When a surface Ge atom (bonded to 3 Ge, and to Hf of the adsorbate; 0.2 Å above the adsorbate-free surface's top heavy atom) beside the adsorbed product of the step Ge-H* + Hf(NEtMe)4 → Ge-Hf(NEtMe)3* + HNEtMe on Ge(100)-(2×1):H with H–Ge–Ge–H dimers (adsorption density 0.78 nm⁻²) is calculated with PBEsol ΔSCF on r²SCAN+rVV10 geometries (remark: its lab check passed, but had no case like this; a 3p hole stands in for the 3d one; the product may have lower forms), the core-level Ge 3d5/2 binding energy (from the vacuum level of the adsorbate-free surface, calibrated to one measured line) is 33.36 eV and the core-level Ge 3d5/2 binding-energy shift (relative to the substrate's own line) is -0.35 eV.